Relaxed structures from a DFT study of Cr at the Σ5 (001) twist grain boundary in bcc Mo

They can include metastable forms and reference structures, such as a clean host or a free molecule. Learned potentials proposed many of the starting structures, and made any amorphous part.

A periodic cell (CrMo163), relaxed in r2SCAN with the first 32 atoms held:
164
Lattice="9.9636 0 0 0 9.9636 0 -1.9842 1.9842 26.1971" pbc="T T T"
Mo 8.542 0.077 0
Mo 5.398 1.915 0
Mo 3.56 5.059 0
Mo 0.416 6.897 0
Mo 2.547 2.244 0.391
Mo 6.412 4.729 0.389
Mo 7.529 7.226 0.391
Mo 1.431 9.711 0.389
Mo 3.637 0.346 1.726
Mo 0.344 1.646 1.73
Mo 8.619 5.328 1.726
Mo 5.326 6.629 1.73
Mo 7.367 2.426 1.924
Mo 4.48 3.487 1.946
Mo 1.596 4.55 1.923
Mo 2.384 7.408 1.924
Mo 9.462 8.469 1.946
Mo 6.578 9.532 1.923
Mo 4.986 2.981 24.251
Mo 1.066 5.079 24.274
Mo 3.925 5.868 24.273
Mo 0.004 7.963 24.251
Mo 6.049 10.062 24.274
Mo -1.057 10.85 24.273
Mo 1.845 2.138 24.471
Mo -1.837 3.827 24.467
Mo 6.827 7.12 24.471
Mo 3.145 8.81 24.467
Mo 6.228 4.914 25.808
Mo -1.239 6.03 25.807
Mo 1.246 9.896 25.808
Mo 3.743 11.012 25.807
Mo 8.488 0.494 3.421
Mo 5.457 1.497 3.415
Mo 2.484 2.454 3.402
Mo 9.464 3.487 3.411
Mo 6.48 4.521 3.398
Mo 3.507 5.477 3.422
Mo 0.475 6.479 3.414
Mo 7.465 7.434 3.403
Mo 4.482 8.469 3.412
Mo 1.497 9.503 3.398
Mo 0.494 1.504 4.949
Mo 8.468 5.471 4.949
Mo 5.476 6.486 4.948
Mo 3.486 0.488 4.951
Mo 7.469 2.49 4.991
Mo 4.484 3.486 5.008
Mo 1.498 4.481 5
Mo 2.487 7.471 4.989
Mo 9.466 8.468 5.008
Mo 6.48 9.463 5.001
Mo -0.495 3.484 6.545
Mo 6.471 4.484 6.542
Mo 4.487 8.47 6.547
Mo 1.489 9.47 6.541
Mo 5.476 1.494 6.55
Mo 2.493 2.492 6.557
Mo 3.492 5.473 6.566
Mo 0.494 6.476 6.55
Mo 7.469 7.474 6.559
Mo 8.468 10.454 6.565
Mo 0.495 1.494 8.096
Mo 7.463 2.478 8.121
Mo 8.457 5.479 8.105
Mo 5.477 6.476 8.095
Mo 2.499 7.472 8.112
Mo 3.493 10.472 8.115
Mo 4.495 3.456 8.182
Mo 1.494 4.487 8.165
Mo -0.499 8.461 8.168
Mo 6.464 9.492 8.18
Cr 5.479 1.495 9.574
Mo 2.52 2.524 9.713
Mo -0.472 3.481 9.675
Mo 6.455 4.471 9.66
Mo 3.477 5.424 9.727
Mo 0.497 6.476 9.661
Mo 7.482 7.525 9.724
Mo 4.505 8.48 9.666
Mo 1.467 9.468 9.669
Mo 8.439 10.424 9.717
Mo 0.498 1.494 11.136
Mo 5.481 6.474 11.129
Mo 7.563 2.565 11.155
Mo 8.348 5.396 11.175
Mo 2.61 7.55 11.171
Mo 3.393 10.382 11.16
Mo 4.817 3.106 11.395
Mo 1.267 4.688 11.406
Mo -0.27 8.262 11.405
Mo 6.141 9.842 11.399
Mo 2.443 2.771 12.644
Mo 3.593 5.158 12.637
Mo 7.368 7.793 12.634
Mo 8.516 10.181 12.645
Mo -0.322 2.978 13.178
Mo 6.329 4.987 13.161
Mo 4.638 7.962 13.157
Mo 1.32 9.974 13.184
Mo 6.785 2.042 13.484
Mo -0.792 5.943 13.455
Mo 1.798 7.01 13.453
Mo 4.183 10.91 13.486
Mo 4.869 3.103 14.829
Mo 1.116 4.861 14.816
Mo -0.112 8.086 14.822
Mo 6.099 9.844 14.824
Mo 1.949 1.911 15.01
Mo 7.978 3.99 15.005
Mo 4.038 6.045 14.997
Mo 6.931 6.901 14.998
Mo 2.992 8.961 15.004
Mo -0.944 11.035 15.01
Mo 6.948 1.99 16.497
Mo -0.002 3.005 16.497
Mo 2.992 3.984 16.483
Mo 5.99 4.964 16.499
Mo -0.959 5.977 16.492
Mo 1.963 6.97 16.488
Mo 4.978 7.983 16.493
Mo 7.976 8.962 16.483
Mo 1.006 9.942 16.503
Mo 4.02 10.956 16.502
Mo 4.976 2.989 18.039
Mo 1.01 4.978 18.04
Mo -0.006 7.969 18.038
Mo 5.991 9.959 18.042
Mo 1.997 1.986 18.085
Mo 7.975 3.982 18.085
Mo 3.992 5.975 18.073
Mo 6.978 6.968 18.081
Mo 2.993 8.961 18.084
Mo -0.99 10.958 18.077
Mo 6.975 1.99 19.636
Mo 0.003 2.986 19.643
Mo 2.993 3.978 19.635
Mo 5.986 4.975 19.648
Mo -0.992 5.974 19.642
Mo 1.994 6.971 19.634
Mo 4.986 7.967 19.642
Mo 7.975 8.96 19.635
Mo 1.005 9.957 19.649
Mo 3.99 10.955 19.645
Mo 1.988 1.989 21.245
Mo 4.986 2.985 21.191
Mo 7.986 3.977 21.246
Mo 1.001 4.982 21.198
Mo 3.989 5.969 21.204
Mo 6.97 6.971 21.244
Mo 0.004 7.966 21.191
Mo 3.004 8.959 21.246
Mo 5.982 9.963 21.199
Mo -0.993 10.951 21.205
Mo 6.976 2.007 22.776
Mo 0.005 2.983 22.784
Mo 2.997 3.958 22.781
Mo 6.021 4.981 22.798
Mo -1.029 5.967 22.794
Mo 1.995 6.988 22.777
Mo 4.986 7.965 22.784
Mo 7.979 8.94 22.781
Mo 1.039 9.962 22.798
Mo 3.953 10.948 22.794

A periodic cell (CrMo163, net moment 2.2 μB), relaxed in r2SCAN with the first 32 atoms held:
164
Lattice="9.9636 0 0 0 9.9636 0 -1.9842 1.9842 26.1971" pbc="T T T"
Mo 8.542 0.077 0
Mo 5.398 1.915 0
Mo 3.56 5.059 0
Mo 0.416 6.897 0
Mo 2.547 2.244 0.391
Mo 6.412 4.729 0.389
Mo 7.529 7.226 0.391
Mo 1.431 9.711 0.389
Mo 3.637 0.346 1.726
Mo 0.344 1.646 1.73
Mo 8.619 5.328 1.726
Mo 5.326 6.629 1.73
Mo 7.367 2.426 1.924
Mo 4.48 3.487 1.946
Mo 1.596 4.55 1.923
Mo 2.384 7.408 1.924
Mo 9.462 8.469 1.946
Mo 6.578 9.532 1.923
Mo 4.986 2.981 24.251
Mo 1.066 5.079 24.274
Mo 3.925 5.868 24.273
Mo 0.004 7.963 24.251
Mo 6.049 10.062 24.274
Mo -1.057 10.85 24.273
Mo 1.845 2.138 24.471
Mo -1.837 3.827 24.467
Mo 6.827 7.12 24.471
Mo 3.145 8.81 24.467
Mo 6.228 4.914 25.808
Mo -1.239 6.03 25.807
Mo 1.246 9.896 25.808
Mo 3.743 11.012 25.807
Mo 8.486 0.494 3.419
Mo 5.456 1.497 3.414
Mo 2.483 2.453 3.401
Mo 9.462 3.486 3.411
Mo 6.477 4.521 3.397
Mo 3.504 5.477 3.419
Mo 0.473 6.479 3.414
Mo 7.464 7.435 3.401
Mo 4.48 8.468 3.411
Mo 1.496 9.504 3.397
Mo 3.485 0.488 4.948
Mo 0.491 1.505 4.946
Mo 8.467 5.47 4.947
Mo 5.473 6.486 4.947
Mo 7.466 2.49 4.987
Mo 4.482 3.486 5.001
Mo 1.496 4.482 4.995
Mo 2.484 7.472 4.986
Mo 9.463 8.468 5.003
Mo 6.478 9.464 4.995
Mo 9.465 3.485 6.548
Mo 6.47 4.486 6.543
Mo 4.482 8.468 6.548
Mo 1.487 9.469 6.541
Mo 5.473 1.495 6.554
Mo 2.487 2.491 6.551
Mo 3.486 5.476 6.558
Mo 0.491 6.477 6.552
Mo 7.468 7.472 6.55
Mo 8.466 10.457 6.56
Mo 0.492 1.495 8.099
Mo 7.472 2.488 8.114
Mo 8.459 5.478 8.105
Mo 5.473 6.477 8.103
Mo 2.489 7.472 8.109
Mo 3.477 10.462 8.108
Mo 4.483 3.477 8.157
Mo 1.491 4.493 8.154
Mo -0.503 8.457 8.159
Mo 6.468 9.472 8.157
Mo 5.474 1.497 9.689
Mo 2.493 2.53 9.703
Mo -0.482 3.484 9.687
Mo 6.452 4.488 9.681
Mo 3.481 5.447 9.705
Mo 0.495 6.473 9.682
Mo 7.471 7.508 9.701
Mo 4.496 8.467 9.687
Mo 1.467 9.473 9.677
Mo 8.453 10.418 9.709
Mo 0.493 1.495 11.152
Mo 7.568 2.554 11.175
Mo 8.366 5.409 11.178
Mo 5.481 6.477 11.165
Mo 2.564 7.55 11.155
Mo 3.372 10.394 11.184
Mo 4.63 3.337 11.373
Mo 1.344 4.643 11.376
Mo -0.331 8.299 11.382
Mo 6.288 9.623 11.384
Mo 2.431 2.751 12.71
Mo 3.566 5.266 12.7
Mo 7.405 7.716 12.699
Mo 8.516 10.201 12.697
Mo -0.415 3.054 13.103
Mo 6.435 4.874 13.083
Cr 4.601 8.062 13.11
Mo 1.366 9.937 13.14
Mo 6.728 2.035 13.488
Mo -0.738 5.918 13.479
Mo 1.798 7.047 13.493
Mo 4.224 10.886 13.489
Mo 4.832 3.129 14.824
Mo 1.148 4.837 14.823
Mo -0.133 8.103 14.826
Mo 6.134 9.787 14.815
Mo 1.93 1.889 15.019
Mo 7.977 3.975 15.04
Mo 4.062 6.042 15.044
Mo 6.919 6.857 15.009
Mo 2.993 8.966 15.026
Mo -0.931 11.05 15.017
Mo 6.938 1.973 16.49
Mo 0 3.001 16.509
Mo 2.991 3.978 16.506
Mo 5.991 4.95 16.516
Mo -0.954 5.975 16.495
Mo 1.966 6.966 16.494
Mo 4.983 7.979 16.504
Mo 7.978 8.957 16.5
Mo 1.005 9.935 16.514
Mo 4.023 10.953 16.497
Mo 4.975 2.98 18.039
Mo 1.01 4.974 18.044
Mo -0.006 7.966 18.04
Mo 5.989 9.952 18.041
Mo 1.995 1.978 18.092
Mo 7.975 3.977 18.097
Mo 3.99 5.972 18.088
Mo 6.979 6.961 18.088
Mo 2.994 8.957 18.093
Mo -0.994 10.955 18.082
Mo 6.976 1.986 19.637
Mo 0.003 2.983 19.649
Mo 2.994 3.974 19.643
Mo -0.991 5.971 19.645
Mo 1.994 6.97 19.638
Mo 4.986 7.965 19.647
Mo 7.975 8.956 19.641
Mo 3.989 10.951 19.646
Mo 5.986 4.97 19.655
Mo 1.003 9.954 19.654
Mo 1.988 1.986 21.249
Mo 4.986 2.982 21.193
Mo 1 4.979 21.202
Mo 3.989 5.966 21.21
Mo 6.969 6.968 21.248
Mo 0.003 7.964 21.195
Mo 5.982 9.961 21.2
Mo -0.994 10.948 21.209
Mo 7.986 3.974 21.252
Mo 3.004 8.956 21.251
Mo 6.976 2.005 22.778
Mo 0.004 2.981 22.788
Mo 2.997 3.956 22.783
Mo 6.021 4.979 22.8
Mo -1.029 5.965 22.796
Mo 1.994 6.987 22.779
Mo 4.986 7.963 22.787
Mo 7.978 8.939 22.783
Mo 1.038 9.96 22.799
Mo 3.953 10.947 22.796

A slab (CrMo163, net moment 2.5 μB), relaxed in r2SCAN with the first 32 atoms held:
164
Lattice="9.9636 0 0 0 9.9636 0 0 0 38.3" pbc="T T F"
Mo 6.091 0.108 15.738
Mo 8.925 0.887 15.743
Mo 5.013 2.987 15.703
Mo 1.109 5.09 15.738
Mo 3.943 5.869 15.743
Mo 0.031 7.969 15.703
Mo 1.841 2.189 15.95
Mo 8.189 3.787 15.952
Mo 6.823 7.171 15.95
Mo 3.207 8.769 15.952
Mo 3.747 1.057 17.239
Mo 6.282 4.921 17.241
Mo 8.729 6.039 17.239
Mo 1.3 9.903 17.241
Mo 6.525 2.136 17.725
Mo 3.495 3.86 17.706
Mo 1.543 7.118 17.725
Mo 8.477 8.842 17.706
Mo 9.441 1.721 18.032
Mo 0.591 4.265 18.031
Mo 4.458 6.703 18.032
Mo 5.572 9.247 18.031
Mo 1.653 2.368 19.405
Mo 8.374 3.621 19.4
Mo 6.635 7.35 19.405
Mo 3.392 8.603 19.4
Mo 7.506 0.505 19.589
Mo 4.61 1.551 19.585
Mo 5.417 4.436 19.588
Mo 2.524 5.487 19.589
Mo 9.592 6.533 19.585
Mo 0.435 9.418 19.588
Cr 4.079 0.977 5.056
Mo 8.775 1.126 6.497
Mo 2.086 1.974 6.508
Mo 4.954 3.046 6.505
Mo 8.205 3.867 6.503
Mo 0.78 5.048 6.499
Mo 4.231 5.885 6.51
Mo 6.8 7.112 6.502
Mo 0.222 7.854 6.507
Mo 2.955 8.998 6.508
Mo 6.178 9.882 6.484
Mo 1.037 0.004 7.907
Mo 3.029 3.982 7.913
Mo 6.023 4.986 7.949
Mo 8.984 5.988 7.939
Mo 2.032 6.965 7.93
Mo 4.993 7.981 7.95
Mo 8.021 8.96 7.931
Mo 4.014 0.997 7.955
Mo 6.988 2.003 7.958
Mo 0.048 2.981 7.953
Mo 6.006 0.005 9.534
Mo 9.006 0.986 9.536
Mo 5.011 2.991 9.546
Mo 1.035 4.99 9.53
Mo 4.019 5.968 9.544
Mo 0.034 7.975 9.529
Mo 2.027 1.993 9.558
Mo 8.011 3.987 9.555
Mo 7.005 6.98 9.55
Mo 3.016 8.967 9.558
Mo 1.034 0 11.098
Mo 4.01 0.998 11.112
Mo 7.005 1.996 11.102
Mo 0.033 2.989 11.1
Mo 3.025 3.98 11.092
Mo 6.017 4.983 11.11
Mo 8.995 5.985 11.104
Mo 2.025 6.976 11.094
Mo 5.014 7.97 11.097
Mo 8.009 8.967 11.097
Mo 6.012 0.009 12.673
Mo 9.001 0.99 12.674
Mo 2.017 1.997 12.722
Mo 5.014 2.993 12.668
Mo 8.016 3.982 12.723
Mo 1.026 4.993 12.668
Mo 4.022 5.968 12.675
Mo 6.996 6.98 12.72
Mo 0.033 7.971 12.662
Mo 3.03 8.962 12.722
Mo 7.006 2.014 14.23
Mo 0.033 2.988 14.224
Mo 3.025 3.966 14.227
Mo 2.024 6.994 14.23
Mo 5.016 7.973 14.222
Mo 8.007 8.947 14.229
Mo 1.071 0.007 14.256
Mo 3.977 0.988 14.259
Mo 6.052 4.992 14.26
Mo 8.962 5.97 14.257
Mo 7.505 5.486 21.05
Mo 2.522 0.504 21.052
Mo 9.501 1.537 21.054
Mo 6.527 2.493 21.064
Mo 3.5 3.496 21.064
Mo 0.529 4.454 21.054
Mo 4.518 6.517 21.054
Mo 1.545 7.476 21.064
Mo 8.481 8.479 21.063
Mo 5.508 9.436 21.053
Mo 1.528 2.488 22.625
Mo 8.5 3.501 22.623
Mo 6.51 7.469 22.619
Mo 3.518 8.484 22.625
Mo 7.504 0.503 22.66
Mo 4.518 1.503 22.659
Mo 5.509 4.491 22.66
Mo 2.52 5.486 22.659
Mo 9.498 6.483 22.661
Mo 0.528 9.472 22.658
Mo 2.522 0.503 24.195
Mo 9.497 1.505 24.194
Mo 6.511 2.498 24.193
Mo 3.517 3.492 24.201
Mo 0.53 4.489 24.194
Mo 7.504 5.486 24.196
Mo 4.516 6.487 24.196
Mo 1.53 7.48 24.193
Mo 8.498 8.474 24.202
Mo 5.511 9.47 24.195
Mo 7.505 0.506 25.806
Mo 4.524 1.505 25.8
Mo 1.528 2.496 25.798
Mo 8.496 3.489 25.793
Mo 5.509 4.49 25.804
Mo 2.518 5.491 25.802
Mo 9.502 6.482 25.805
Mo 6.509 7.478 25.771
Mo 3.517 8.476 25.798
Mo 0.533 9.469 25.801
Mo 2.517 0.505 27.342
Mo 9.497 1.505 27.337
Mo 6.51 2.498 27.319
Mo 3.52 3.489 27.341
Mo 0.535 4.492 27.336
Mo 7.515 5.482 27.344
Mo 4.511 6.471 27.342
Mo 1.527 7.48 27.318
Mo 8.505 8.486 27.344
Mo 5.5 9.477 27.341
Mo 6.508 7.478 28.888
Mo 7.497 0.531 28.98
Mo 4.52 1.523 28.976
Mo 1.525 2.496 28.984
Mo 8.501 3.476 28.975
Mo 5.521 4.464 28.982
Mo 2.504 5.487 28.977
Mo 9.525 6.491 28.982
Mo 3.492 8.47 28.981
Mo 0.548 9.47 28.977
Mo 6.518 2.504 30.334
Mo 1.527 7.476 30.334
Mo 2.671 0.614 30.367
Mo 9.591 1.362 30.362
Mo 3.41 3.618 30.362
Mo 0.394 4.401 30.36
Mo 7.507 5.618 30.419
Mo 4.646 6.482 30.416
Mo 8.365 8.482 30.418
Mo 5.5 9.339 30.417
Mo 6.505 7.481 31.805

A slab (Mo164), relaxed in r2SCAN with the first 32 atoms held:
164
Lattice="9.9636 0 0 0 9.9636 0 0 0 38.3" pbc="T T F"
Mo 6.091 0.108 15.738
Mo 8.925 0.887 15.743
Mo 5.013 2.987 15.703
Mo 1.109 5.09 15.738
Mo 3.943 5.869 15.743
Mo 0.031 7.969 15.703
Mo 1.841 2.189 15.95
Mo 8.189 3.787 15.952
Mo 6.823 7.171 15.95
Mo 3.207 8.769 15.952
Mo 3.747 1.057 17.239
Mo 6.282 4.921 17.241
Mo 8.729 6.039 17.239
Mo 1.3 9.903 17.241
Mo 6.525 2.136 17.725
Mo 3.495 3.86 17.706
Mo 1.543 7.118 17.725
Mo 8.477 8.842 17.706
Mo 9.441 1.721 18.032
Mo 0.591 4.265 18.031
Mo 4.458 6.703 18.032
Mo 5.572 9.247 18.031
Mo 1.653 2.368 19.405
Mo 8.374 3.621 19.4
Mo 6.635 7.35 19.405
Mo 3.392 8.603 19.4
Mo 7.506 0.505 19.589
Mo 4.61 1.551 19.585
Mo 5.417 4.436 19.588
Mo 2.524 5.487 19.589
Mo 9.592 6.533 19.585
Mo 0.435 9.418 19.588
Mo 4.015 1.005 5.092
Mo 5.88 0.004 6.472
Mo 2.152 2.011 6.476
Mo 5.012 2.866 6.475
Mo 7.904 4.088 6.533
Mo 0.903 4.84 6.52
Mo 7.074 7.107 6.535
Mo 0.191 7.869 6.524
Mo 3.01 9.103 6.476
Mo 8.993 0.986 6.556
Mo 4.047 5.976 6.557
Mo 1.003 0.009 7.915
Mo 7.033 1.983 7.913
Mo 0.011 2.985 7.919
Mo 3.032 4.014 7.913
Mo 6.015 5.002 7.92
Mo 9.001 5.979 7.913
Mo 2.031 6.957 7.918
Mo 5.01 7.949 7.912
Mo 8.022 8.966 7.917
Mo 4.018 0.998 8.008
Mo 5.028 2.996 9.538
Mo 1.031 4.991 9.54
Mo 0.029 7.974 9.538
Mo 6.017 9.957 9.541
Mo 9.001 0.993 9.566
Mo 2.021 2.006 9.553
Mo 8.011 3.984 9.557
Mo 4.023 5.976 9.566
Mo 7.008 6.971 9.558
Mo 3.013 8.962 9.552
Mo 1.033 0 11.098
Mo 4.014 0.998 11.125
Mo 7.008 1.996 11.088
Mo 0.029 2.985 11.094
Mo 3.026 3.985 11.087
Mo 6.013 4.986 11.104
Mo 8.998 5.98 11.098
Mo 2.03 6.972 11.092
Mo 5.015 7.971 11.088
Mo 8.012 8.969 11.092
Mo 6.012 0.011 12.67
Mo 9.003 0.987 12.681
Mo 2.016 1.997 12.718
Mo 5.014 2.991 12.663
Mo 8.016 3.98 12.721
Mo 1.03 4.993 12.671
Mo 4.022 5.97 12.681
Mo 6.997 6.979 12.72
Mo 0.033 7.973 12.663
Mo 3.034 8.963 12.717
Mo 7.005 2.012 14.225
Mo 0.033 2.99 14.222
Mo 3.025 3.966 14.224
Mo 2.025 6.995 14.228
Mo 5.016 7.973 14.219
Mo 8.008 8.946 14.229
Mo 1.071 0.008 14.255
Mo 3.976 0.987 14.262
Mo 6.053 4.992 14.26
Mo 8.961 5.97 14.255
Mo 2.522 0.504 21.052
Mo 9.501 1.537 21.054
Mo 6.527 2.493 21.064
Mo 3.5 3.496 21.064
Mo 0.529 4.454 21.054
Mo 7.505 5.486 21.05
Mo 4.518 6.517 21.054
Mo 1.544 7.476 21.064
Mo 8.48 8.479 21.063
Mo 5.508 9.436 21.053
Mo 1.528 2.487 22.625
Mo 8.5 3.501 22.623
Mo 6.51 7.469 22.618
Mo 3.518 8.484 22.625
Mo 7.503 0.503 22.66
Mo 4.517 1.503 22.658
Mo 5.509 4.491 22.66
Mo 2.52 5.486 22.658
Mo 9.498 6.483 22.661
Mo 0.528 9.472 22.658
Mo 2.521 0.502 24.195
Mo 9.496 1.505 24.194
Mo 6.511 2.498 24.193
Mo 3.517 3.491 24.201
Mo 0.53 4.489 24.194
Mo 7.503 5.486 24.196
Mo 4.516 6.487 24.195
Mo 1.529 7.479 24.193
Mo 8.498 8.473 24.202
Mo 5.511 9.47 24.195
Mo 7.504 0.506 25.806
Mo 4.523 1.505 25.8
Mo 1.527 2.496 25.798
Mo 8.495 3.489 25.793
Mo 5.508 4.489 25.804
Mo 2.517 5.49 25.802
Mo 9.501 6.482 25.805
Mo 6.509 7.478 25.771
Mo 3.516 8.476 25.798
Mo 0.532 9.468 25.8
Mo 2.517 0.504 27.342
Mo 9.496 1.505 27.338
Mo 6.509 2.498 27.318
Mo 3.519 3.489 27.34
Mo 0.534 4.491 27.337
Mo 7.514 5.482 27.344
Mo 4.51 6.471 27.342
Mo 1.526 7.479 27.317
Mo 8.504 8.486 27.344
Mo 5.499 9.477 27.34
Mo 6.506 7.478 28.888
Mo 7.496 0.531 28.98
Mo 4.52 1.522 28.974
Mo 1.524 2.495 28.983
Mo 8.5 3.476 28.975
Mo 5.52 4.463 28.981
Mo 2.502 5.486 28.977
Mo 9.524 6.49 28.982
Mo 3.49 8.469 28.981
Mo 0.547 9.469 28.977
Mo 6.515 2.502 30.334
Mo 1.527 7.478 30.334
Mo 2.671 0.614 30.367
Mo 9.595 1.361 30.363
Mo 3.41 3.617 30.362
Mo 0.391 4.399 30.361
Mo 7.506 5.619 30.418
Mo 4.644 6.48 30.415
Mo 8.364 8.481 30.418
Mo 5.498 9.34 30.417
Mo 6.503 7.48 31.805

A slab (CrMo163), relaxed in r2SCAN with the first 32 atoms held:
164
Lattice="9.9636 0 0 0 9.9636 0 0 0 38.3" pbc="T T F"
Mo 6.091 0.108 15.738
Mo 8.925 0.887 15.743
Mo 5.013 2.987 15.703
Mo 1.109 5.09 15.738
Mo 3.943 5.869 15.743
Mo 0.031 7.969 15.703
Mo 1.841 2.189 15.95
Mo 8.189 3.787 15.952
Mo 6.823 7.171 15.95
Mo 3.207 8.769 15.952
Mo 3.747 1.057 17.239
Mo 6.282 4.921 17.241
Mo 8.729 6.039 17.239
Mo 1.3 9.903 17.241
Mo 6.525 2.136 17.725
Mo 3.495 3.86 17.706
Mo 1.543 7.118 17.725
Mo 8.477 8.842 17.706
Mo 9.441 1.721 18.032
Mo 0.591 4.265 18.031
Mo 4.458 6.703 18.032
Mo 5.572 9.247 18.031
Mo 1.653 2.368 19.405
Mo 8.374 3.621 19.4
Mo 6.635 7.35 19.405
Mo 3.392 8.603 19.4
Mo 7.506 0.505 19.589
Mo 4.61 1.551 19.585
Mo 5.417 4.436 19.588
Mo 2.524 5.487 19.589
Mo 9.592 6.533 19.585
Mo 0.435 9.418 19.588
Mo 4.816 2.539 6.531
Mo 0.951 4.867 6.545
Mo 7.051 7.126 6.548
Mo 3.209 9.411 6.533
Mo 5.815 0 6.551
Mo 9.005 0.999 6.57
Mo 2.215 1.988 6.558
Mo 7.94 4.048 6.561
Mo 4.038 5.965 6.567
Mo 0.117 7.895 6.556
Mo 1.02 0.003 7.934
Mo 7.015 1.994 7.93
Mo 0.012 2.988 7.92
Mo 3.034 4.008 7.942
Mo 6.005 4.994 7.905
Mo 9 5.978 7.915
Mo 2.035 6.965 7.899
Mo 5.005 7.952 7.941
Mo 8.025 8.972 7.923
Cr 4.015 0.993 8.117
Mo 6.004 0.006 9.544
Mo 5.018 2.983 9.521
Mo 1.03 4.989 9.549
Mo 0.036 7.972 9.55
Mo 3.019 8.974 9.538
Mo 9.003 0.995 9.559
Mo 2.032 1.995 9.556
Mo 8.004 3.986 9.566
Mo 4.021 5.976 9.563
Mo 7.008 6.975 9.561
Mo 4.013 0.998 11.123
Mo 7.003 2.003 11.096
Mo 0.025 2.984 11.095
Mo 3.025 3.984 11.095
Mo 6.011 4.985 11.097
Mo 8.996 5.98 11.104
Mo 2.032 6.974 11.085
Mo 5.015 7.971 11.096
Mo 8.015 8.972 11.093
Mo 1.037 9.958 11.107
Mo 6.01 0.011 12.674
Mo 9.003 0.988 12.677
Mo 2.016 1.996 12.722
Mo 5.015 2.991 12.66
Mo 8.015 3.982 12.723
Mo 1.028 4.994 12.673
Mo 4.022 5.969 12.678
Mo 6.997 6.978 12.72
Mo 0.031 7.971 12.665
Mo 3.033 8.961 12.715
Mo 7.004 2.012 14.228
Mo 0.033 2.99 14.222
Mo 3.025 3.965 14.227
Mo 2.025 6.992 14.225
Mo 5.016 7.972 14.219
Mo 8.008 8.946 14.228
Mo 1.072 0.007 14.258
Mo 3.977 0.986 14.263
Mo 6.052 4.992 14.257
Mo 8.961 5.969 14.26
Mo 2.523 0.504 21.051
Mo 9.501 1.537 21.054
Mo 6.527 2.494 21.066
Mo 3.499 3.496 21.064
Mo 0.528 4.455 21.055
Mo 7.504 5.486 21.051
Mo 4.519 6.518 21.054
Mo 1.545 7.476 21.066
Mo 8.481 8.478 21.064
Mo 5.51 9.437 21.055
Mo 1.528 2.488 22.621
Mo 8.5 3.503 22.622
Mo 6.51 7.47 22.621
Mo 3.518 8.485 22.622
Mo 7.504 0.505 22.658
Mo 4.518 1.502 22.658
Mo 5.509 4.49 22.658
Mo 2.522 5.487 22.658
Mo 9.499 6.484 22.658
Mo 0.527 9.472 22.658
Mo 2.521 0.503 24.197
Mo 9.497 1.506 24.197
Mo 6.512 2.498 24.196
Mo 3.518 3.491 24.203
Mo 0.531 4.49 24.196
Mo 7.503 5.485 24.197
Mo 4.515 6.488 24.197
Mo 1.53 7.48 24.196
Mo 8.5 8.473 24.203
Mo 5.513 9.472 24.196
Mo 7.502 0.508 25.804
Mo 4.522 1.503 25.803
Mo 1.528 2.497 25.782
Mo 8.497 3.492 25.795
Mo 5.512 4.489 25.802
Mo 2.52 5.49 25.804
Mo 9.504 6.485 25.803
Mo 6.51 7.479 25.782
Mo 3.516 8.474 25.796
Mo 0.53 9.471 25.802
Mo 2.522 0.495 27.344
Mo 9.487 1.502 27.342
Mo 6.509 2.498 27.317
Mo 3.529 3.493 27.345
Mo 0.53 4.501 27.341
Mo 7.504 5.477 27.344
Mo 4.505 6.484 27.342
Mo 1.527 7.48 27.317
Mo 8.511 8.475 27.345
Mo 5.512 9.483 27.341
Mo 1.526 2.497 28.899
Mo 6.508 7.479 28.899
Mo 7.484 0.514 28.982
Mo 4.525 1.522 28.984
Mo 8.493 3.476 28.983
Mo 5.532 4.482 28.982
Mo 2.502 5.496 28.982
Mo 9.507 6.504 28.984
Mo 3.511 8.457 28.983
Mo 0.55 9.464 28.982
Mo 6.51 2.5 30.324
Mo 1.528 7.482 30.324
Mo 2.536 0.636 30.422
Mo 9.626 1.488 30.421
Mo 3.388 3.509 30.424
Mo 0.515 4.362 30.42
Mo 7.517 5.618 30.422
Mo 4.644 6.47 30.421
Mo 8.37 8.491 30.424
Mo 5.497 9.344 30.42
Mo 1.525 2.501 31.806
Mo 6.507 7.482 31.806
